DFT results

compound; case; theory; remark; A_iso(²⁹Si) [MHz]; ²⁹Si anisotropic HFCC A_aniso (A∥ = A_iso + 2A_aniso) [MHz]
4H-SiC; N_C-Ti_Si associate, 4H polytype, charge 0, spin 1/2, on the hexagonal site of C and the quasi-cubic site of Si, about Cs symmetry, nucleus: Si with 4 C at 1.83 to 1.90 Å, 3.11 Å from the atom with the most spin, mean of 2 alike; PBEsol on HSE06 geometries; "rough, as it's sensitive to the k-mesh; the isotropic part lacks core polarization"; -46.5; -1.44